Relaxed structures from a DFT study of interstitial H at the (110) twin boundary in monoclinic HfO2

They can include metastable forms and reference structures, such as a clean host or a free molecule. Learned potentials proposed many of the starting structures, and made any amorphous part.

A periodic cell (HHf108O216, charge -1), relaxed in r2SCAN:
325
Lattice="9.7484 7.2311 0 -6.1364 7.2311 0 0 0 32.7046" pbc="T T T"
Hf -3.922 6.616 0.086
Hf 1.373 6.616 0.087
Hf 6.668 6.615 0.083
O 1.179 1.075 0.356
O 0.337 8.306 0.355
O 5.633 8.305 0.354
O -0.124 6.204 1.72
O 5.171 6.204 1.719
O 4.329 13.435 1.72
Hf -0.433 0.734 1.811
O -2.781 6.259 1.753
O 2.514 6.259 1.754
O 7.809 6.259 1.752
Hf -1.274 7.965 1.812
Hf 4.021 7.965 1.812
O 2.35 3.145 1.874
O 1.508 10.376 1.874
O 6.804 10.376 1.875
O -0.259 2.822 2.012
Hf -1.384 4.53 2.021
Hf 3.911 4.53 2.02
O -1.1 10.054 2.011
O 4.196 10.054 2.01
Hf 3.069 11.761 2.02
O 1.162 0.989 3.238
O 0.321 8.22 3.238
O 5.616 8.22 3.237
Hf -3.981 6.477 3.455
Hf 1.315 6.477 3.457
Hf 6.609 6.476 3.455
Hf 1.299 2.999 3.607
O -2.291 7.791 3.643
O 3.004 7.791 3.644
O 8.299 7.791 3.642
Hf 0.458 10.23 3.608
Hf 5.752 10.231 3.608
O -2.544 4.711 3.824
O 0.084 4.723 3.785
O 2.751 4.711 3.824
O 5.379 4.722 3.785
O 1.909 11.942 3.824
O 4.537 11.954 3.784
O -0.088 2.544 5.286
O 2.561 2.59 5.256
O -0.929 9.774 5.287
O 1.719 9.82 5.257
O 4.366 9.774 5.287
O 7.013 9.821 5.257
Hf -1.288 4.308 5.507
Hf 4.007 4.307 5.506
O -3.863 6.824 5.452
O 1.431 6.825 5.454
O 6.725 6.825 5.453
Hf 3.165 11.538 5.506
Hf -2.18 8.097 5.674
Hf 3.114 8.097 5.677
Hf 8.409 8.098 5.673
O -1.221 6.322 5.918
O 4.073 6.321 5.917
O 3.231 13.553 5.917
O 4.884 11.787 6.75
O 0.431 4.555 6.751
O 5.725 4.555 6.751
Hf 1.363 2.771 7.03
Hf 0.521 10.002 7.032
Hf 5.815 10.002 7.031
Hf -4.827 6.562 7.228
Hf 0.468 6.562 7.233
Hf 5.761 6.562 7.23
O -2.21 4.006 7.294
O 3.085 4.006 7.294
O 2.243 11.236 7.294
O 0.096 1.096 7.412
O -0.745 8.327 7.413
O 4.549 8.328 7.414
O -3.392 8.283 7.462
O 1.902 8.282 7.465
O 7.197 8.284 7.462
O -3.552 6.127 8.868
O -0.906 6.079 8.908
O 1.742 6.127 8.875
O 4.386 6.079 8.908
O 7.037 6.125 8.867
O 3.546 13.311 8.906
O 1.401 3.176 9.035
O 0.558 10.409 9.036
O 5.854 10.412 9.036
Hf -2.119 7.846 9.124
Hf 3.172 7.846 9.132
Hf 8.471 7.848 9.12
Hf -2.17 4.411 9.314
Hf 3.123 4.408 9.315
Hf 2.281 11.642 9.313
O -1.245 2.622 9.581
O -2.087 9.849 9.581
O 3.207 9.852 9.582
O 0.44 0.863 10.371
O -0.4 8.092 10.372
O 4.894 8.094 10.37
Hf -4.758 6.313 10.672
Hf 0.54 6.317 10.682
Hf 5.828 6.311 10.673
Hf 0.482 2.869 10.834
Hf -0.358 10.096 10.837
Hf 4.934 10.1 10.832
O -3.047 7.548 10.902
O 2.242 7.556 10.91
O 7.538 7.553 10.894
O -0.723 4.639 11.039
O 4.571 4.63 11.032
O 3.729 11.868 11.034
O -3.374 4.591 11.079
O 1.917 4.584 11.078
O 1.077 11.816 11.078
O -0.89 2.422 12.528
O 1.745 2.432 12.485
O -1.728 9.635 12.525
O 3.564 9.646 12.53
O 0.91 9.667 12.491
O 6.202 9.674 12.482
Hf -2.092 4.177 12.734
Hf 3.201 4.165 12.734
O -4.693 6.674 12.682
O 0.597 6.676 12.698
O 5.896 6.67 12.677
Hf 2.356 11.4 12.734
Hf -2.98 7.934 12.919
Hf 2.312 7.931 12.942
Hf 7.605 7.936 12.906
O -2.014 6.18 13.144
O 3.274 6.17 13.114
O 2.435 13.41 13.127
O 4.828 4.371 14.128
O 3.988 11.616 14.14
O -0.469 4.383 14.167
Hf 0.551 2.628 14.283
Hf -0.281 9.854 14.285
Hf 5.003 9.858 14.271
O -3.106 3.946 14.464
O 2.192 3.92 14.467
Hf -0.371 6.438 14.549
Hf 4.911 6.415 14.533
O 1.337 11.192 14.461
Hf 4.075 13.659 14.523
O -0.711 0.965 14.636
O 6.403 8.141 14.634
O 3.755 8.196 14.648
O -4.178 8.129 14.656
O 1.127 8.135 14.683
O -1.547 8.2 14.659
O 3.322 6.013 15.93
O -1.943 6.053 16.023
O 2.525 13.285 16.002
O 0.86 2.807 16.328
O -4.615 6.241 16.311
O 0.695 6.229 16.331
O 5.996 6.213 16.28
Hf -3.021 7.735 16.325
Hf 7.555 7.71 16.278
O 0.001 10.082 16.324
O 5.326 10.052 16.313
Hf -2.749 4.17 16.449
Hf 2.335 7.727 16.38
Hf 2.532 4.185 16.456
Hf 1.655 11.451 16.452
O -1.741 2.457 16.715
O -2.582 9.715 16.722
O 2.693 9.755 16.678
O 4.026 7.874 17.95
O -1.266 4.546 18.089
O 1.379 4.48 18.13
O 4.025 4.585 18.097
Hf 4.327 10.009 18.119
O 0.541 11.741 18.149
O 5.85 11.722 18.116
O 3.196 11.781 18.088
Hf -0.115 2.78 18.159
O -3.752 7.64 18.231
O 6.922 7.553 18.199
Hf -0.952 10.065 18.157
O -0.282 0.694 18.32
O 1.507 7.656 18.259
O -1.17 7.927 18.268
Hf -5.275 6.224 18.368
Hf 0.003 6.231 18.355
Hf 5.305 6.308 18.481
O -1.714 2.516 19.583
O 2.8 9.714 19.561
O -2.516 9.769 19.602
Hf -2.691 4.274 19.803
Hf 2.591 4.261 19.802
Hf 1.793 11.501 19.803
H 5.267 7.641 19.88
Hf -2.669 7.762 19.948
O 0.906 2.935 20.002
Hf 7.893 7.74 19.964
Hf 2.606 7.75 19.973
O 0.11 10.149 19.985
O 5.352 10.219 19.997
O -1.454 6.055 20.13
O 3.043 13.28 20.13
O 1.148 6.039 20.166
O 3.776 5.997 20.16
O -4.106 6.054 20.17
O 6.601 5.902 20.267
O -0.437 0.984 21.645
O 1.366 8.143 21.602
O -3.922 8.169 21.609
O -1.279 8.224 21.646
O 6.689 8.206 21.643
Hf 5.221 6.525 21.745
O 3.962 8.268 21.708
O -2.784 3.939 21.803
O 2.494 3.927 21.806
Hf -5.363 6.46 21.849
O 1.722 11.089 21.797
Hf -0.079 6.457 21.853
Hf 0.817 2.657 22.029
Hf -0.021 9.913 22.009
Hf 5.274 9.904 22.023
O 5.172 4.46 22.244
O -0.138 4.441 22.274
O 4.338 11.684 22.295
O -1.791 6.21 23.109
O 3.515 6.219 23.089
O 2.665 13.431 23.098
Hf -2.713 8.008 23.373
Hf 2.581 8 23.382
Hf 7.878 7.989 23.376
Hf 3.495 4.232 23.546
Hf -1.82 4.203 23.573
O 6.143 6.772 23.623
Hf 2.637 11.43 23.573
O -4.439 6.772 23.654
O 0.857 6.757 23.651
O -0.601 2.439 23.778
O 2.045 2.478 23.819
O -1.443 9.681 23.77
O 1.196 9.706 23.819
O 3.851 9.685 23.81
O 6.501 9.727 23.827
O -3.084 4.65 25.231
O 2.215 4.644 25.22
O 1.367 11.87 25.222
O -0.435 4.689 25.269
O 4.859 4.691 25.265
O 4.015 11.931 25.278
O -2.733 7.593 25.39
O 2.564 7.583 25.396
O 7.855 7.584 25.388
Hf 0.785 2.925 25.462
Hf -0.064 10.155 25.462
Hf 5.231 10.161 25.468
Hf 6.125 6.367 25.626
Hf -4.457 6.363 25.659
Hf 0.838 6.356 25.658
O 0.753 0.921 25.945
O -0.087 8.149 25.942
O 5.209 8.155 25.945
O -0.925 2.677 26.741
O -1.765 9.909 26.743
O 3.53 9.912 26.753
Hf -1.863 4.46 27.015
Hf 3.432 4.463 27.006
Hf 2.586 11.696 27.013
O 1.73 3.212 27.248
Hf -1.808 7.901 27.175
Hf 3.487 7.903 27.177
Hf 8.778 7.9 27.175
O 0.889 10.439 27.249
O 6.186 10.444 27.255
O -0.602 6.134 27.402
O 4.69 6.136 27.397
O -3.246 6.186 27.436
O 2.047 6.181 27.437
O 7.339 6.184 27.426
O 3.85 13.369 27.407
O 7.526 8.325 28.85
O 0.409 1.115 28.894
O -3.064 8.326 28.851
O -0.432 8.344 28.893
O 2.231 8.324 28.853
O 4.864 8.344 28.895
O -1.922 4.115 29.042
O 3.372 4.114 29.037
O 2.527 11.35 29.041
Hf -4.515 6.606 29.078
Hf 0.781 6.604 29.079
Hf 6.076 6.603 29.069
Hf 1.667 2.838 29.249
Hf 0.824 10.069 29.25
Hf 6.119 10.069 29.253
O 0.697 4.595 29.483
O 5.991 4.594 29.479
O 5.15 11.827 29.483
O -0.814 6.401 30.572
O 4.479 6.4 30.569
Hf -1.87 8.138 30.638
Hf 3.425 8.137 30.639
Hf 8.719 8.138 30.637
O 3.64 13.633 30.573
O -3.485 6.806 30.819
O 1.81 6.805 30.82
O 7.103 6.806 30.815
Hf -0.92 4.337 30.871
Hf 4.374 4.338 30.867
Hf 3.533 11.569 30.869
O 0.239 2.571 30.996
O 2.872 2.636 30.98
O -0.603 9.802 30.994
O 4.691 9.802 30.995
O 2.031 9.867 30.981
O 7.326 9.866 30.982
O 0.672 4.706 32.358
O 5.966 4.706 32.355
O 5.125 11.938 32.358
Hf 1.731 3.026 32.637
Hf 0.888 10.258 32.637
Hf 6.183 10.258 32.639
O -1.942 4.469 32.678
O 3.353 4.469 32.677
O -2.267 7.998 32.697
O 3.028 7.997 32.698
O 8.323 7.996 32.696
O 2.511 11.701 32.677

A periodic cell (HHf108O216, charge -1), relaxed in r2SCAN:
325
Lattice="9.7484 7.2311 0 -6.1364 7.2311 0 0 0 32.7046" pbc="T T T"
Hf 1.831 3.071 0.006
Hf 0.989 10.305 0.007
Hf 6.283 10.301 0.008
O -1.829 4.489 0.055
O 3.465 4.495 0.054
O -2.209 8.071 0.071
O 3.09 8.063 0.071
O 8.382 8.067 0.076
O 2.621 11.727 0.054
Hf -3.859 6.676 0.158
Hf 1.441 6.672 0.158
Hf 6.737 6.671 0.163
O 1.238 1.131 0.417
O 0.401 8.359 0.415
O 5.694 8.357 0.418
O -0.057 6.248 1.782
O 5.24 6.244 1.783
O -2.713 6.301 1.812
O 2.58 6.303 1.817
O 7.877 6.301 1.822
O 4.393 13.48 1.778
Hf -0.374 0.78 1.905
Hf -1.207 8.014 1.892
Hf 4.086 8.007 1.895
O 2.402 3.206 1.952
O 1.563 10.433 1.952
O 6.856 10.431 1.954
O -0.21 2.864 2.105
Hf -1.322 4.576 2.115
Hf 3.976 4.577 2.115
O -1.047 10.097 2.101
O 4.245 10.087 2.1
Hf 3.136 11.805 2.12
O 1.23 1.036 3.295
O 0.39 8.268 3.301
O 5.679 8.26 3.303
Hf -3.921 6.515 3.52
Hf 1.371 6.516 3.526
Hf 6.677 6.52 3.537
Hf 1.345 3.045 3.687
O -2.222 7.833 3.707
O 3.063 7.821 3.719
O 8.357 7.829 3.724
Hf 0.51 10.279 3.692
Hf 5.801 10.271 3.691
O 4.587 11.994 3.842
O -2.499 4.753 3.905
O 0.127 4.773 3.858
O 2.796 4.761 3.905
O 5.427 4.773 3.862
O 1.958 11.982 3.906
O 2.604 2.632 5.33
O 7.061 9.848 5.337
O 1.762 9.861 5.339
O -0.046 2.585 5.356
O -0.882 9.823 5.361
O 4.409 9.795 5.352
O -3.803 6.879 5.493
O 1.464 6.867 5.521
O 6.77 6.856 5.533
Hf -1.253 4.343 5.593
Hf 4.05 4.353 5.591
Hf 3.212 11.577 5.605
Hf -2.139 8.149 5.746
Hf 3.149 8.139 5.752
Hf 8.455 8.129 5.786
O 3.296 13.591 5.942
O -1.195 6.362 5.998
O 4.114 6.367 5.997
O 0.465 4.602 6.811
O 5.757 4.601 6.841
O 4.968 11.81 6.762
Hf 1.382 2.803 7.099
Hf 5.86 10.02 7.106
Hf 0.562 10.053 7.125
Hf -4.773 6.599 7.279
Hf 0.485 6.608 7.294
Hf 5.798 6.61 7.314
O -2.171 4.03 7.379
O 3.114 4.049 7.367
O 2.27 11.289 7.382
O 0.129 1.133 7.475
O -3.365 8.33 7.53
O 1.915 8.324 7.527
O -0.724 8.372 7.498
O 4.569 8.365 7.504
O 7.234 8.278 7.563
O 3.649 13.253 8.768
O -3.527 6.157 8.942
O -0.892 6.117 8.989
O 4.399 6.127 8.986
O 1.747 6.178 8.951
O 7.043 6.154 8.999
O 1.396 3.278 9.09
O 5.872 10.414 9.114
O 0.58 10.454 9.133
Hf -2.136 7.87 9.205
Hf 3.156 7.897 9.201
Hf 8.53 7.808 9.311
Hf -2.172 4.439 9.399
Hf 3.125 4.459 9.377
Hf 2.315 11.747 9.433
O 3.214 9.896 9.636
O -1.223 2.661 9.664
O -2.1 9.893 9.661
O 0.551 0.977 10.346
O -0.454 8.129 10.492
O 4.753 8.084 10.549
Hf -4.88 6.326 10.719
Hf 0.506 6.354 10.736
Hf 5.8 6.36 10.748
H 2.79 13.661 10.677
Hf 0.47 2.939 10.879
Hf -0.377 10.146 10.896
Hf 4.943 10.095 10.895
O -3.102 7.58 10.965
O 2.158 7.637 10.967
O 7.292 7.868 10.962
O -0.754 4.691 11.138
O 4.545 4.676 11.127
O -3.389 4.611 11.152
O 1.903 4.638 11.152
O 3.762 11.781 11.155
O 1.055 11.857 11.187
O -0.917 2.487 12.621
O 1.706 2.505 12.576
O -1.769 9.714 12.626
O 0.857 9.723 12.589
O 6.137 9.754 12.634
O -4.751 6.682 12.743
O 3.521 9.692 12.666
Hf -2.156 4.208 12.807
Hf 3.154 4.206 12.803
O 5.89 6.641 12.783
O 0.579 6.657 12.774
Hf 2.315 11.431 12.811
Hf -3.025 7.961 12.934
Hf 2.282 7.967 12.964
Hf 7.552 7.98 12.958
O -2.047 6.215 13.206
O 3.272 6.22 13.185
O 2.408 13.458 13.183
Hf 0.522 2.678 14.365
O -0.597 4.389 14.402
O 4.699 4.385 14.397
Hf -0.32 9.903 14.376
Hf 4.964 9.915 14.397
O 3.856 11.633 14.402
O 2.091 4.051 14.536
O 1.25 11.278 14.541
O -3.209 4.064 14.555
Hf -0.439 6.475 14.598
Hf 4.863 6.471 14.602
Hf 4.007 13.719 14.588
O -0.751 1.02 14.711
O -4.23 8.175 14.653
O -1.588 8.24 14.704
O 1.073 8.18 14.671
O 3.712 8.227 14.727
O 6.361 8.181 14.672
O -2.043 6.134 16.082
O 3.249 6.12 16.073
O 2.404 13.364 16.069
Hf -3.091 7.819 16.319
Hf 2.215 7.814 16.329
Hf 7.504 7.822 16.33
O 1.048 2.745 16.436
O -4.743 6.437 16.418
O 0.56 6.428 16.422
O 5.854 6.425 16.426
O 0.204 9.983 16.441
Hf -2.615 4.184 16.487
Hf 2.674 4.176 16.481
O 5.507 9.975 16.453
Hf 1.833 11.415 16.483
O -1.565 2.501 16.787
O -2.408 9.728 16.78
O 2.888 9.734 16.776
O -3.762 4.572 18.148
O -1.126 4.632 18.139
O 1.533 4.565 18.145
O 4.166 4.63 18.137
O 0.691 11.799 18.148
O 3.325 11.864 18.135
Hf 0.03 2.865 18.241
Hf -0.813 10.097 18.244
Hf 4.481 10.098 18.247
O -3.544 7.633 18.298
O 1.749 7.634 18.303
O 7.042 7.634 18.305
O -0.083 0.801 18.548
Hf -5.156 6.299 18.466
Hf 0.138 6.298 18.469
Hf 5.433 6.296 18.473
O 4.369 8.03 18.547
O -0.92 8.032 18.553
O -1.584 2.61 19.654
O -2.428 9.839 19.652
O 2.867 9.84 19.653
Hf -2.558 4.364 19.868
Hf 2.736 4.362 19.866
Hf 1.895 11.595 19.868
Hf -2.522 7.829 20.034
Hf 2.774 7.829 20.037
Hf 8.069 7.831 20.037
O 1.033 3.078 20.081
O 0.19 10.311 20.082
O 5.486 10.31 20.082
O -1.312 6.09 20.234
O 3.983 6.09 20.233
O 3.142 13.322 20.233
O -3.974 6.11 20.268
O 1.321 6.107 20.268
O 6.616 6.108 20.27
O -0.3 1.062 21.726
O -3.792 8.245 21.688
O 1.503 8.244 21.689
O 6.798 8.245 21.689
O -1.142 8.293 21.725
O 4.153 8.293 21.725
O -2.64 3.993 21.875
O 2.656 3.992 21.874
Hf -5.232 6.527 21.935
Hf 0.062 6.527 21.936
Hf 5.358 6.527 21.937
O 1.815 11.223 21.875
Hf 0.959 2.737 22.099
Hf 0.117 9.968 22.1
Hf 5.412 9.969 22.101
O 0.014 4.518 22.377
O 5.31 4.518 22.378
O 4.468 11.749 22.377
O -1.658 6.277 23.185
O 3.637 6.278 23.184
O 2.795 13.509 23.184
Hf -2.586 8.066 23.456
Hf 2.709 8.066 23.457
Hf 8.004 8.066 23.457
Hf -1.689 4.272 23.651
Hf 3.605 4.271 23.65
O -4.308 6.832 23.729
O 0.987 6.832 23.729
O 6.282 6.832 23.73
Hf 2.764 11.503 23.651
O -0.476 2.505 23.853
O 2.173 2.551 23.896
O -1.317 9.736 23.853
O 3.978 9.736 23.853
O 1.331 9.781 23.896
O 6.626 9.782 23.896
O -2.961 4.707 25.302
O 2.334 4.707 25.302
O -0.313 4.752 25.346
O 4.982 4.753 25.346
O 1.493 11.938 25.302
O 4.141 11.984 25.347
Hf 0.901 2.986 25.546
O -2.617 7.657 25.469
O 2.678 7.657 25.469
O 7.973 7.657 25.47
Hf 0.06 10.217 25.546
Hf 5.355 10.217 25.547
Hf -4.339 6.424 25.74
Hf 0.956 6.423 25.74
Hf 6.251 6.423 25.741
O 0.869 0.98 26.014
O 0.028 8.211 26.014
O 5.323 8.211 26.014
O -0.8 2.741 26.825
O -1.642 9.972 26.824
O 3.653 9.972 26.824
Hf -1.747 4.52 27.097
Hf 3.548 4.521 27.096
Hf 2.707 11.752 27.098
O 1.853 3.263 27.322
Hf -1.693 7.962 27.26
Hf 3.602 7.962 27.261
Hf 8.897 7.962 27.262
O 1.012 10.494 27.322
O 6.307 10.494 27.322
O -3.133 6.244 27.509
O -0.489 6.196 27.473
O 2.162 6.244 27.509
O 4.807 6.196 27.474
O 7.457 6.244 27.509
O 3.965 13.427 27.474
O -2.95 8.379 28.93
O 2.344 8.379 28.93
O 7.64 8.378 28.932
O 0.523 1.164 28.967
O -0.318 8.396 28.966
O 4.977 8.396 28.966
O -1.825 4.183 29.118
O 3.471 4.183 29.116
O 2.629 11.415 29.118
Hf -4.403 6.658 29.16
Hf 0.892 6.658 29.16
Hf 6.187 6.658 29.162
Hf 1.768 2.895 29.327
Hf 0.927 10.126 29.328
Hf 6.222 10.126 29.329
O 0.792 4.648 29.542
O 6.088 4.648 29.542
O 5.246 11.879 29.543
O -0.698 6.46 30.664
O 4.596 6.459 30.66
Hf -1.769 8.191 30.728
Hf 3.526 8.19 30.728
Hf 8.82 8.19 30.732
O 3.756 13.691 30.666
O -3.372 6.846 30.893
O 1.923 6.845 30.892
O 7.217 6.846 30.895
O 2.971 2.689 31.045
Hf -0.818 4.39 30.954
Hf 4.477 4.391 30.953
O 2.13 9.918 31.047
O 7.425 9.918 31.046
Hf 3.636 11.621 30.955
O 0.337 2.626 31.058
O -0.504 9.857 31.058
O 4.791 9.857 31.06
O 0.781 4.753 32.416
O 6.075 4.754 32.415
O 5.235 11.984 32.417

A periodic cell (HHf108O216, charge -1), relaxed in r2SCAN:
325
Lattice="9.7484 7.2311 0 -6.1364 7.2311 0 0 0 32.7046" pbc="T T T"
O -1.822 4.368 0.032
O 3.472 4.368 0.032
O 2.63 11.6 0.031
Hf -3.962 6.636 0.096
Hf 1.334 6.636 0.096
Hf 6.628 6.636 0.096
O -2.335 8.069 0.051
O 2.96 8.068 0.051
O 8.254 8.069 0.051
O 1.116 1.084 0.378
O 0.274 8.315 0.378
O 5.569 8.315 0.379
O -0.158 6.171 1.737
O 5.137 6.171 1.737
O 4.295 13.403 1.737
O -2.819 6.24 1.751
O 2.476 6.239 1.752
O 7.771 6.24 1.751
Hf -0.477 0.708 1.862
O 2.233 3.195 1.908
Hf -1.318 7.938 1.862
Hf 3.977 7.939 1.863
O 1.392 10.426 1.907
O 6.687 10.426 1.908
Hf -1.434 4.512 2.094
Hf 3.86 4.512 2.094
Hf 3.019 11.743 2.092
O -0.391 2.768 2.175
O -1.232 9.999 2.174
O 4.063 9.999 2.175
O 1.145 0.97 3.243
O 0.304 8.201 3.242
O 5.599 8.201 3.242
Hf -4.032 6.437 3.479
Hf 1.263 6.437 3.481
Hf 6.557 6.437 3.479
Hf 1.215 2.978 3.654
O -2.316 7.702 3.7
O 2.979 7.702 3.701
O 8.274 7.703 3.7
Hf 0.373 10.209 3.652
Hf 5.669 10.209 3.653
O -0.001 4.719 3.846
O 5.293 4.719 3.845
O 4.452 11.95 3.845
O -2.63 4.694 3.883
O 2.665 4.693 3.884
O 1.823 11.925 3.881
O -0.165 2.5 5.334
O 2.484 2.55 5.3
O -1.008 9.73 5.332
O 4.288 9.731 5.332
O 1.643 9.779 5.296
O 6.938 9.78 5.298
O -3.987 6.821 5.478
O 1.307 6.822 5.481
O 6.603 6.822 5.479
Hf -1.379 4.268 5.56
Hf 3.916 4.267 5.56
Hf 3.077 11.499 5.554
Hf -2.277 8.063 5.721
Hf 3.018 8.064 5.722
Hf 8.314 8.064 5.719
O -1.353 6.271 6.016
O 3.941 6.271 6.015
O 3.101 13.502 6.014
O 0.347 4.522 6.788
O 5.642 4.521 6.784
O 4.8 11.752 6.786
Hf 1.262 2.724 7.071
Hf 0.418 9.951 7.064
Hf 5.716 9.954 7.068
Hf -4.934 6.524 7.26
Hf 0.36 6.524 7.264
Hf 5.654 6.525 7.26
O 2.151 11.171 7.348
O -2.304 3.945 7.355
O 2.991 3.945 7.356
O -0.017 1.063 7.48
O -3.505 8.239 7.512
O 1.789 8.24 7.514
O 7.085 8.241 7.511
O -0.861 8.293 7.48
O 4.434 8.295 7.481
O -3.675 6.08 8.924
O 1.617 6.083 8.932
O 6.914 6.077 8.918
O -1.021 6.032 8.967
O 4.27 6.034 8.964
O 3.431 13.268 8.962
O 1.264 3.137 9.089
O 0.422 10.365 9.08
O 5.719 10.368 9.086
Hf -2.245 7.794 9.157
Hf 3.049 7.799 9.161
Hf 8.348 7.8 9.152
Hf 2.152 11.597 9.342
Hf -2.301 4.366 9.359
Hf 2.989 4.365 9.36
O -1.38 2.572 9.651
O -2.227 9.799 9.651
O 3.068 9.803 9.656
O 0.275 0.811 10.481
O -0.566 8.04 10.475
O 4.732 8.045 10.476
Hf -4.906 6.258 10.704
Hf 0.39 6.259 10.712
Hf 5.676 6.257 10.697
Hf 0.331 2.829 10.879
O -3.226 7.536 10.937
O 2.075 7.538 10.944
O 7.365 7.53 10.925
Hf -0.514 10.055 10.865
Hf 4.789 10.062 10.87
O -3.522 4.548 11.131
O 1.769 4.548 11.137
O -0.876 4.595 11.118
O 4.415 4.589 11.108
O 0.928 11.772 11.117
O 3.575 11.827 11.104
O -1.048 2.433 12.62
O 1.574 2.43 12.582
O 0.729 9.65 12.566
O -1.882 9.663 12.629
O 3.415 9.687 12.642
O 6.028 9.663 12.571
O 5.805 6.526 12.739
Hf 2.157 11.363 12.729
Hf -2.288 4.131 12.778
Hf 3.009 4.13 12.775
O -4.794 6.526 12.757
O 0.504 6.561 12.766
Hf -3.111 7.872 12.921
Hf 2.18 7.882 12.931
Hf 7.488 7.869 12.903
O -2.104 6.135 13.146
O 3.184 6.132 13.146
O 2.359 13.353 13.145
Hf 0.418 2.601 14.386
Hf -0.433 9.833 14.371
Hf 4.884 9.81 14.381
O 1.038 11.304 14.442
O -3.417 4.064 14.499
O 1.898 4.059 14.5
O -0.805 4.274 14.517
O 4.493 4.271 14.519
Hf -0.528 6.393 14.584
Hf 4.771 6.384 14.568
O -4.328 8.102 14.599
O -1.672 8.147 14.649
O 3.621 8.133 14.635
O 6.263 8.112 14.562
O 8.908 8.148 14.638
O 0.977 8.15 14.638
O 3.611 11.481 14.632
Hf 3.918 13.639 14.583
O -2.149 6.087 16.031
O 3.148 6.068 16.041
O 2.267 13.348 16.052
Hf 1.992 11.29 16.228
Hf -3.193 7.769 16.278
Hf 2.133 7.753 16.291
Hf 7.369 7.845 16.265
O 1.126 2.587 16.416
Hf -2.572 4.105 16.382
Hf 2.714 4.091 16.379
O -4.851 6.42 16.395
O 0.46 6.41 16.395
O 5.685 6.508 16.405
O 5.623 9.771 16.422
O 0.304 9.972 16.468
O -1.493 2.427 16.692
O -2.357 9.63 16.684
O 2.981 9.608 16.7
H 7.532 5.673 17.805
O -3.726 4.498 18.043
O 3.391 11.782 18.047
O 0.912 12.063 17.971
O 1.57 4.503 18.052
O 4.236 4.536 18.067
O -1.104 4.554 18.061
Hf 0.053 2.781 18.204
O 7.068 7.523 18.248
Hf -0.858 9.928 18.193
Hf 4.525 10.037 18.199
O -3.539 7.55 18.256
O 1.743 7.567 18.264
Hf -5.156 6.225 18.449
Hf 0.141 6.196 18.45
Hf 5.348 6.268 18.464
O -0.927 7.934 18.539
O -0.047 0.741 18.576
O 4.385 8.001 18.582
O -1.609 2.531 19.558
O -2.465 9.745 19.573
O 2.87 9.78 19.58
Hf -2.554 4.29 19.807
Hf 2.736 4.291 19.814
Hf 1.946 11.524 19.847
O 0.192 10.366 19.922
O 1.005 3.063 20.038
Hf -2.54 7.73 20.017
Hf 2.761 7.773 20.011
Hf 8.067 7.765 20.013
O 5.473 10.286 20.035
O -3.967 6.03 20.23
O -1.307 6.001 20.183
O 1.322 6.034 20.228
O 3.963 6.018 20.178
O 6.599 6.058 20.221
O 3.149 13.24 20.183
O -3.807 8.184 21.64
O 1.478 8.212 21.619
O 6.787 8.203 21.641
O -1.15 8.253 21.639
O -0.31 1.01 21.672
O 4.143 8.241 21.671
O -2.618 3.908 21.812
O 2.673 3.903 21.809
O 1.83 11.139 21.811
Hf -5.237 6.47 21.907
Hf 0.058 6.471 21.896
Hf 5.358 6.476 21.898
Hf 0.107 9.918 22.041
Hf 0.952 2.682 22.065
Hf 5.41 9.911 22.065
O 5.319 4.467 22.326
O 0.036 4.473 22.363
O 4.481 11.697 22.355
O -1.68 6.225 23.102
O 3.612 6.218 23.108
O 2.772 13.444 23.11
Hf -2.592 8.019 23.414
Hf 2.699 8.018 23.408
Hf 7.999 8.014 23.413
Hf -1.695 4.22 23.605
Hf 3.598 4.22 23.601
Hf 2.763 11.446 23.615
O -4.325 6.795 23.694
O 0.968 6.807 23.685
O 6.266 6.792 23.689
O -0.479 2.449 23.808
O -1.315 9.683 23.789
O 1.313 9.737 23.829
O 3.977 9.674 23.819
O 2.171 2.496 23.851
O 6.624 9.73 23.853
O -2.966 4.66 25.256
O -0.323 4.711 25.297
O 2.328 4.658 25.253
O 4.973 4.705 25.289
O 1.488 11.884 25.257
O 4.132 11.937 25.301
O -2.61 7.595 25.419
O 2.683 7.599 25.416
O 7.981 7.59 25.421
Hf 0.892 2.94 25.496
Hf 0.053 10.17 25.494
Hf 5.349 10.168 25.498
Hf -4.344 6.374 25.701
Hf 0.952 6.376 25.695
Hf 6.246 6.371 25.699
O 0.873 0.935 25.985
O 0.03 8.167 25.978
O 5.328 8.164 25.986
O -0.809 2.691 26.778
O -1.65 9.923 26.773
O 3.646 9.922 26.783
Hf -1.749 4.477 27.047
Hf 3.544 4.476 27.045
Hf 2.703 11.706 27.05
Hf -1.696 7.914 27.216
Hf 3.599 7.912 27.214
Hf 8.894 7.913 27.216
O 1.849 3.216 27.274
O 1.006 10.445 27.275
O 6.304 10.447 27.276
O -0.491 6.149 27.435
O 4.805 6.143 27.436
O 3.962 13.376 27.438
O -3.137 6.194 27.47
O 2.157 6.193 27.467
O 7.452 6.192 27.471
O 0.513 1.104 28.936
O -2.953 8.319 28.897
O -0.329 8.336 28.933
O 2.342 8.317 28.897
O 4.967 8.333 28.936
O 7.637 8.318 28.897
O -1.841 4.151 29.076
O 3.454 4.15 29.073
Hf -4.406 6.609 29.115
Hf 0.889 6.609 29.113
Hf 6.184 6.608 29.115
O 2.612 11.381 29.077
Hf 1.753 2.852 29.268
Hf 0.911 10.081 29.268
Hf 6.206 10.082 29.268
O 0.769 4.6 29.496
O 6.063 4.598 29.498
O 5.222 11.83 29.498
O -0.681 6.424 30.694
O 4.614 6.423 30.697
Hf -1.792 8.139 30.7
Hf 3.503 8.138 30.7
Hf 8.798 8.139 30.701
O 3.773 13.655 30.696
Hf -0.833 4.339 30.911
Hf 4.461 4.339 30.911
O -3.367 6.77 30.855
O 1.928 6.77 30.855
O 7.223 6.77 30.855
Hf 3.621 11.57 30.912
O 0.318 2.577 31.009
O 2.956 2.635 30.974
O -0.523 9.807 31.009
O 4.772 9.807 31.009
O 2.115 9.865 30.975
O 7.409 9.866 30.974
O 0.779 4.687 32.367
O 6.074 4.686 32.367
O 5.232 11.918 32.368
Hf 1.812 2.995 32.638
Hf 0.97 10.226 32.638
Hf 6.266 10.226 32.638
